Relaxed structures from a DFT study of the As vacancy at the As core of the perfect 60° dislocation in GaAs (F-43m)

They can include metastable forms and reference structures, such as a clean host or a free molecule. Learned potentials proposed many of the starting structures, and made any amorphous part.

The defect in the dipole's cell (As287Ga288, charge +3), relaxed in r2SCAN:
575
Lattice="18.9511 -19.7375 -0.8986 22.6495 19.7375 0.508 0 0 16.0337" pbc="T T T"
As 24.824 -0.433 -0.224
As 23.019 -3.706 0.012
Ga 18.344 -2.879 -0.004
Ga 25.329 -2.871 0.016
Ga 23.188 -6.172 0.142
As 16.097 -3.746 0.083
As 20.642 -16.861 0.208
Ga 23.021 -16.026 0.204
As 23.187 -13.559 0.235
Ga 25.55 -12.764 0.25
As 25.606 -10.274 0.231
Ga 20.932 -9.454 0.222
As 20.878 -6.99 0.163
As 27.96 -6.924 0.209
Ga 16.272 -6.192 0.226
As 30.339 -3.44 0.19
Ga 16.118 -16.04 0.263
As 16.275 -13.585 0.328
Ga 18.579 -12.744 0.264
As 18.626 -10.286 0.267
Ga 27.953 -9.443 0.274
Ga 30.302 -5.997 0.274
As 11.123 -0.626 0.319
Ga 14.067 -9.483 0.389
As 14.012 -7.054 0.386
Ga 11.598 -2.998 0.357
As 11.781 -10.284 0.514
Ga 32.878 -2.745 0.494
Ga 9.468 -6.359 0.612
As 7.16 -7.046 0.719
As 9.452 -3.979 0.749
As 40.427 -0.438 0.662
As 33.503 -0.323 0.739
Ga 35.911 0.439 0.692
As 36.457 2.865 0.837
Ga 5.158 -2.85 0.87
Ga 1.198 0.439 1.043
Ga 32.14 3.969 1.008
Ga 34.442 7.045 0.962
As 5.675 -0.437 1.051
As 8.777 2.702 1.134
As 32.129 6.358 1.064
Ga 8.095 0.252 1.176
As 29.903 3.111 1.151
Ga 11.276 3.405 1.243
Ga 27.562 7.078 1.243
Ga 29.812 10.284 1.161
As 11.304 5.971 1.263
Ga 13.635 6.907 1.329
As 13.652 9.43 1.281
As 27.521 9.499 1.257
Ga 25.327 13.591 1.336
Ga 25.452 3.743 1.42
As 18.401 6.147 1.413
As 25.313 6.189 1.357
Ga 20.709 6.98 1.409
As 20.666 9.441 1.378
Ga 15.996 10.261 1.352
Ga 22.97 10.28 1.351
As 23.026 12.738 1.379
As 16.062 12.751 1.356
Ga 18.421 13.551 1.396
As 25.499 16.042 1.416
As 14.412 -0.556 1.536
As 16.245 2.829 1.47
As 23.214 2.86 1.513
Ga 18.556 3.685 1.503
As 18.622 16.018 1.458
Ga 20.994 16.861 1.463
Ga 16.676 0.387 1.668
Ga 23.626 0.421 1.738
As 21.363 -0.439 1.756
As 28.275 -0.36 1.777
As 19.525 -3.715 2.021
Ga 21.806 -2.88 1.986
As 26.607 -3.658 2.064
Ga 14.974 -2.922 2.089
Ga 28.954 -2.774 2.123
Ga 30.27 0.9 2.068
Ga 19.532 -16.025 2.218
Ga 22.039 -12.734 2.239
As 22.094 -10.268 2.229
Ga 24.425 -9.453 2.225
As 17.427 -7.016 2.225
As 24.392 -6.976 2.162
Ga 19.708 -6.173 2.159
Ga 26.721 -6.139 2.188
As 17.196 -16.886 2.257
As 19.709 -13.566 2.263
Ga 15.18 -12.735 2.344
As 29.117 -10.324 2.297
Ga 17.488 -9.466 2.275
As 31.476 -6.894 2.309
As 12.762 -3.831 2.336
As 15.202 -10.298 2.375
Ga 12.864 -6.284 2.407
Ga 10.636 -9.517 2.541
Ga 33.853 -6.129 2.455
As 34.015 -3.643 2.506
As 10.602 -7.112 2.598
Ga 36.45 -2.867 2.567
Ga 6.084 -6.175 2.739
Ga 8.473 -2.917 2.741
As 36.969 -0.434 2.686
Ga 39.349 0.416 2.673
As 6.196 -3.744 2.839
Ga 32.572 0.725 2.786
Ga 35.46 3.788 2.858
As 35.538 6.211 2.946
As 9.365 -0.682 3.026
As 2.272 -0.413 3.046
As 33.17 3.082 2.983
Ga 4.654 0.433 3.07
As 5.204 2.863 3.104
Ga 7.653 3.627 3.131
Ga 30.997 7.118 3.09
As 30.963 9.521 3.145
Ga 28.766 3.907 3.172
As 7.751 6.115 3.162
As 28.717 6.315 3.231
Ga 10.128 6.885 3.235
As 24.116 9.462 3.348
Ga 12.485 10.313 3.261
Ga 26.397 10.318 3.276
As 26.437 12.757 3.323
As 12.595 2.67 3.355
As 26.601 2.914 3.431
Ga 14.985 3.611 3.443
As 14.857 6.096 3.363
As 21.884 6.161 3.417
Ga 17.197 6.947 3.404
Ga 24.164 7.011 3.365
As 17.17 9.427 3.365
Ga 19.502 10.254 3.382
As 19.568 12.722 3.398
Ga 21.897 13.562 3.391
Ga 24.432 16.892 3.436
Ga 13.484 0.384 3.532
As 19.769 2.858 3.529
Ga 22.047 3.706 3.501
As 22.099 16.022 3.459
As 17.895 -0.447 3.719
Ga 20.164 0.415 3.719
Ga 27.049 0.496 3.73
As 24.825 -0.432 3.784
As 23.019 -3.706 4.02
Ga 18.361 -2.877 4.007
Ga 25.329 -2.87 4.024
As 16.125 -3.768 4.091
As 20.641 -16.861 4.216
Ga 23.022 -16.024 4.207
As 23.186 -13.558 4.244
As 25.606 -10.273 4.24
Ga 20.932 -9.455 4.231
As 20.879 -6.991 4.171
As 27.96 -6.923 4.216
Ga 16.279 -6.216 4.232
Ga 23.189 -6.172 4.15
As 30.339 -3.44 4.198
Ga 16.117 -16.04 4.272
As 16.275 -13.585 4.336
Ga 25.55 -12.762 4.261
Ga 18.579 -12.744 4.272
As 18.626 -10.286 4.276
Ga 27.953 -9.442 4.281
Ga 30.302 -5.997 4.282
Ga 14.069 -9.492 4.391
As 14.015 -7.063 4.395
Ga 11.669 -3.485 4.437
As 11.783 -10.288 4.521
Ga 32.877 -2.745 4.502
Ga 9.466 -6.345 4.628
As 7.158 -7.033 4.727
As 9.384 -3.924 4.734
As 40.426 -0.437 4.671
As 33.501 -0.323 4.747
Ga 35.909 0.439 4.7
As 36.456 2.865 4.846
Ga 5.188 -2.838 4.861
Ga 8.247 0.281 4.928
As 5.778 -0.436 5.049
Ga 32.14 3.969 5.016
Ga 34.442 7.042 4.969
Ga 1.195 0.44 5.051
As 8.81 2.732 5.145
As 32.129 6.357 5.072
As 29.903 3.11 5.159
Ga 29.818 10.29 5.169
Ga 11.302 3.464 5.329
As 11.307 6.003 5.267
Ga 13.644 6.918 5.347
Ga 27.565 7.083 5.251
As 13.655 9.437 5.287
As 27.525 9.506 5.265
Ga 25.336 13.596 5.341
Ga 25.453 3.746 5.428
As 18.403 6.149 5.423
As 25.316 6.192 5.365
Ga 20.712 6.982 5.415
As 20.669 9.443 5.386
Ga 15.999 10.265 5.36
Ga 22.973 10.283 5.358
As 23.032 12.741 5.386
As 16.063 12.753 5.363
Ga 18.422 13.553 5.404
As 25.521 16.049 5.422
As 16.255 2.834 5.491
As 23.215 2.862 5.521
Ga 18.566 3.688 5.509
As 18.622 16.018 5.466
Ga 20.995 16.862 5.47
As 14.418 -0.557 5.629
Ga 16.688 0.397 5.676
Ga 23.627 0.422 5.745
As 21.365 -0.438 5.761
As 28.275 -0.36 5.785
As 19.527 -3.714 6.035
Ga 21.808 -2.879 5.996
As 26.607 -3.658 6.073
Ga 14.971 -2.968 6.072
Ga 28.954 -2.774 6.131
Ga 30.27 0.9 6.078
Ga 19.531 -16.024 6.225
Ga 22.038 -12.734 6.247
As 22.094 -10.267 6.238
Ga 24.426 -9.452 6.234
As 17.429 -7.016 6.24
As 24.392 -6.976 6.17
Ga 19.709 -6.173 6.167
Ga 26.721 -6.139 6.196
As 17.196 -16.886 6.266
As 19.708 -13.565 6.272
As 29.116 -10.318 6.305
Ga 17.488 -9.467 6.286
As 31.477 -6.892 6.317
Ga 15.18 -12.734 6.352
As 15.201 -10.297 6.384
Ga 12.885 -6.323 6.438
Ga 10.634 -9.517 6.544
Ga 33.854 -6.128 6.462
As 12.796 -3.887 6.476
As 34.015 -3.642 6.514
As 10.607 -7.112 6.603
Ga 36.45 -2.867 6.575
As 36.968 -0.434 6.695
Ga 39.348 0.416 6.681
Ga 6.075 -6.194 6.76
Ga 8.457 -3.045 6.841
Ga 32.572 0.725 6.795
As 6.164 -3.762 6.854
Ga 35.459 3.788 6.867
As 2.295 -0.413 7.039
Ga 4.687 0.433 7.046
As 33.169 3.083 6.991
As 35.538 6.211 6.954
As 9.08 -0.691 7.054
As 5.204 2.865 7.109
Ga 7.645 3.622 7.138
Ga 30.996 7.118 7.097
Ga 28.765 3.907 7.179
As 7.754 6.113 7.169
As 28.717 6.315 7.239
As 30.962 9.521 7.154
As 12.667 2.729 7.344
Ga 10.129 6.894 7.251
Ga 12.487 10.316 7.27
Ga 26.394 10.312 7.285
As 26.429 12.749 7.333
As 26.601 2.913 7.439
As 14.88 6.128 7.373
As 21.883 6.161 7.426
Ga 17.209 6.97 7.414
Ga 24.163 7.01 7.372
As 17.18 9.444 7.373
As 24.113 9.46 7.356
Ga 19.509 10.264 7.389
As 19.574 12.73 7.405
Ga 21.903 13.566 7.398
Ga 24.441 16.894 7.436
Ga 13.146 0.282 7.515
As 19.769 2.86 7.54
Ga 14.993 3.65 7.452
Ga 22.047 3.705 7.509
As 22.106 16.026 7.464
As 17.892 -0.443 7.733
Ga 20.162 0.415 7.721
Ga 27.049 0.496 7.738
As 24.825 -0.433 7.791
As 23.02 -3.706 8.03
Ga 18.351 -2.877 8.016
Ga 25.33 -2.871 8.033
As 16.11 -3.751 8.114
As 20.643 -16.86 8.222
Ga 23.022 -16.025 8.215
As 25.606 -10.273 8.248
Ga 20.932 -9.454 8.239
As 20.879 -6.99 8.181
As 27.959 -6.921 8.225
Ga 16.279 -6.199 8.242
Ga 23.188 -6.172 8.159
As 30.339 -3.439 8.207
Ga 16.117 -16.039 8.279
As 16.274 -13.584 8.345
As 23.187 -13.558 8.251
Ga 25.55 -12.763 8.267
Ga 18.579 -12.744 8.282
As 18.626 -10.286 8.287
Ga 27.953 -9.439 8.29
Ga 30.302 -5.996 8.291
Ga 14.073 -9.499 8.407
As 14.027 -7.075 8.427
As 11.138 -0.653 8.395
As 11.782 -10.285 8.527
Ga 11.624 -3.018 8.466
Ga 32.877 -2.745 8.51
Ga 9.469 -6.372 8.64
As 7.158 -7.048 8.739
As 40.435 -0.436 8.674
Ga 35.908 0.439 8.708
As 9.46 -3.989 8.775
As 33.501 -0.322 8.756
Ga 5.173 -2.848 8.885
As 36.455 2.865 8.854
Ga 1.209 0.439 9.047
Ga 8.146 0.351 9.049
Ga 32.139 3.969 9.025
Ga 34.441 7.045 8.976
As 5.725 -0.435 9.071
As 32.129 6.358 9.08
As 8.82 2.759 9.152
As 29.902 3.11 9.167
Ga 29.811 10.282 9.18
Ga 11.345 3.471 9.304
As 11.312 6.013 9.275
Ga 27.562 7.077 9.26
As 13.657 9.446 9.296
As 27.52 9.498 9.275
Ga 25.452 3.743 9.437
As 18.407 6.156 9.431
As 25.313 6.188 9.374
Ga 13.649 6.93 9.352
Ga 20.714 6.985 9.425
As 20.67 9.446 9.394
Ga 16.002 10.271 9.368
Ga 22.974 10.284 9.367
As 23.03 12.741 9.395
As 16.065 12.759 9.372
Ga 18.425 13.556 9.411
Ga 25.332 13.594 9.352
As 25.509 16.046 9.431
As 16.258 2.845 9.493
As 23.213 2.86 9.53
Ga 18.563 3.694 9.519
As 18.625 16.021 9.473
Ga 20.998 16.863 9.475
As 14.458 -0.526 9.583
Ga 16.688 0.404 9.697
As 21.363 -0.437 9.767
As 28.273 -0.361 9.794
Ga 23.626 0.421 9.751
As 19.524 -3.713 10.043
Ga 21.804 -2.879 10.003
As 26.607 -3.658 10.082
Ga 14.934 -2.918 10.092
Ga 28.954 -2.775 10.14
Ga 30.269 0.9 10.086
Ga 19.531 -16.025 10.232
As 22.094 -10.267 10.247
Ga 24.426 -9.453 10.242
As 17.427 -7.012 10.249
As 24.391 -6.976 10.18
Ga 19.708 -6.171 10.176
Ga 26.721 -6.139 10.206
As 17.196 -16.885 10.274
As 19.708 -13.565 10.28
Ga 22.038 -12.733 10.255
As 29.117 -10.315 10.314
Ga 17.487 -9.463 10.294
As 31.477 -6.889 10.327
Ga 15.181 -12.737 10.363
As 15.204 -10.302 10.398
Ga 12.869 -6.269 10.434
As 12.755 -3.853 10.424
Ga 33.855 -6.125 10.471
As 34.017 -3.64 10.522
Ga 10.638 -9.522 10.556
As 10.612 -7.122 10.616
Ga 36.451 -2.865 10.582
As 36.971 -0.433 10.701
Ga 39.351 0.416 10.684
Ga 6.072 -6.202 10.767
Ga 8.455 -3.075 10.817
Ga 32.571 0.725 10.803
As 6.158 -3.771 10.868
Ga 35.459 3.789 10.875
As 33.169 3.083 10.999
As 35.537 6.212 10.962
As 9.048 -0.71 11.094
As 2.278 -0.412 11.052
Ga 4.655 0.44 11.074
As 5.201 2.868 11.118
Ga 30.995 7.117 11.107
Ga 7.646 3.628 11.152
Ga 28.765 3.905 11.189
As 7.755 6.117 11.178
As 28.716 6.312 11.248
As 30.963 9.518 11.163
As 12.665 2.718 11.337
Ga 10.131 6.899 11.256
Ga 12.487 10.32 11.279
Ga 26.392 10.309 11.294
As 26.425 12.745 11.342
As 26.6 2.913 11.448
As 14.878 6.128 11.378
As 21.883 6.161 11.435
Ga 17.207 6.97 11.421
Ga 24.163 7.008 11.382
As 17.18 9.445 11.382
As 24.112 9.458 11.365
Ga 19.508 10.264 11.398
As 19.572 12.731 11.414
Ga 21.9 13.566 11.407
Ga 24.434 16.893 11.448
Ga 13.14 0.255 11.456
As 19.769 2.86 11.548
Ga 14.987 3.648 11.45
Ga 22.047 3.706 11.519
As 22.1 16.025 11.472
As 17.908 -0.439 11.739
Ga 20.172 0.416 11.735
Ga 27.046 0.495 11.747
As 24.821 -0.432 11.8
As 23.017 -3.705 12.038
Ga 18.344 -2.874 12.022
Ga 25.328 -2.87 12.042
As 16.102 -3.747 12.111
As 20.64 -16.86 12.23
Ga 23.018 -16.022 12.224
Ga 20.931 -9.454 12.248
As 20.877 -6.99 12.19
As 27.96 -6.923 12.235
Ga 16.272 -6.192 12.249
Ga 23.187 -6.172 12.168
As 30.34 -3.439 12.216
Ga 16.118 -16.04 12.29
As 23.187 -13.556 12.259
Ga 25.551 -12.763 12.277
Ga 18.579 -12.743 12.29
As 18.625 -10.284 12.296
As 25.607 -10.274 12.257
Ga 27.954 -9.443 12.301
Ga 30.303 -5.997 12.301
As 16.275 -13.584 12.356
Ga 14.069 -9.485 12.411
As 14.016 -7.061 12.416
Ga 11.638 -3.008 12.439
As 11.13 -0.636 12.409
As 11.784 -10.289 12.539
Ga 32.878 -2.745 12.52
Ga 9.469 -6.363 12.643
As 7.159 -7.047 12.748
As 40.426 -0.436 12.682
Ga 35.911 0.44 12.716
As 9.467 -3.981 12.772
As 33.503 -0.322 12.764
Ga 5.166 -2.852 12.896
As 36.456 2.866 12.863
Ga 32.139 3.968 13.033
Ga 34.443 7.043 12.986
As 5.706 -0.436 13.084
Ga 8.127 0.338 13.089
Ga 1.193 0.44 13.059
As 32.129 6.357 13.089
As 8.812 2.749 13.161
As 29.903 3.109 13.176
Ga 29.812 10.283 13.188
Ga 11.335 3.469 13.287
As 11.309 6.01 13.279
Ga 27.562 7.077 13.269
As 13.656 9.444 13.304
As 27.52 9.497 13.283
Ga 25.451 3.742 13.446
As 18.405 6.154 13.439
As 25.312 6.188 13.383
Ga 13.646 6.927 13.356
Ga 20.712 6.984 13.433
As 20.668 9.445 13.403
Ga 16.001 10.27 13.377
Ga 22.972 10.282 13.376
As 23.027 12.74 13.403
As 16.064 12.757 13.381
Ga 18.423 13.555 13.42
Ga 25.329 13.591 13.361
As 25.503 16.044 13.441
As 16.253 2.842 13.496
As 23.212 2.86 13.54
Ga 18.56 3.692 13.526
As 18.622 16.02 13.481
Ga 20.994 16.862 13.485
As 14.463 -0.533 13.563
Ga 16.69 0.402 13.691
As 21.362 -0.437 13.782
As 28.274 -0.361 13.802
Ga 23.625 0.42 13.765
As 19.521 -3.713 14.048
Ga 21.803 -2.879 14.013
As 26.607 -3.658 14.09
Ga 14.932 -2.916 14.092
Ga 28.954 -2.774 14.148
Ga 30.27 0.9 14.095
Ga 19.532 -16.026 14.242
As 24.391 -6.976 14.187
Ga 19.705 -6.171 14.185
Ga 26.721 -6.139 14.214
As 17.197 -16.887 14.283
As 19.709 -13.566 14.288
Ga 22.039 -12.735 14.264
As 22.094 -10.268 14.255
As 29.117 -10.326 14.326
Ga 17.485 -9.459 14.303
Ga 24.426 -9.453 14.251
As 17.422 -7.008 14.255
As 31.477 -6.894 14.336
Ga 15.179 -12.73 14.372
As 15.199 -10.293 14.404
Ga 12.867 -6.267 14.429
As 12.753 -3.854 14.414
Ga 33.854 -6.129 14.481
As 34.016 -3.643 14.531
Ga 10.637 -9.519 14.563
As 10.611 -7.12 14.621
Ga 36.451 -2.867 14.592
As 36.971 -0.434 14.711
Ga 39.351 0.415 14.697
Ga 6.069 -6.201 14.773
Ga 8.453 -3.082 14.811
Ga 32.572 0.725 14.812
As 6.153 -3.772 14.877
Ga 35.46 3.789 14.885
As 33.17 3.083 15.008
As 35.537 6.212 14.972
As 8.987 -0.712 15.141
As 2.264 -0.412 15.061
Ga 4.636 0.443 15.08
As 5.195 2.867 15.125
Ga 30.996 7.117 15.115
Ga 7.64 3.619 15.162
Ga 28.765 3.906 15.197
As 7.753 6.109 15.187
As 30.963 9.518 15.171
As 12.656 2.73 15.331
As 28.717 6.313 15.256
Ga 10.13 6.881 15.268
Ga 12.485 10.312 15.289
Ga 26.391 10.307 15.302
Ga 13.105 0.279 15.378
As 14.875 6.124 15.385
As 21.88 6.159 15.443
Ga 17.205 6.967 15.428
Ga 24.16 7.007 15.39
As 17.178 9.442 15.39
As 24.11 9.457 15.374
Ga 19.506 10.262 15.407
As 19.57 12.728 15.423
As 26.423 12.744 15.35
Ga 21.898 13.564 15.416
As 26.601 2.912 15.457
Ga 14.986 3.645 15.454
Ga 22.043 3.704 15.528
As 22.097 16.024 15.482
Ga 24.429 16.892 15.458
As 19.764 2.858 15.556
As 17.894 -0.446 15.744
Ga 20.162 0.414 15.749
Ga 27.048 0.495 15.756
